FeCo (Fd-3m), double counting: fixed, bands: r2scan, kelvin: 600 by r2SCAN+DMFT at 600 K with a fixed double counting => DMFT magnetic-ion character of the band-edge states (lesser of the two edge values, 0 if there is no gap or a broad band defines it) 0.00 %, DMFT lasting moment m averaged over the Fe sites 1.96 μB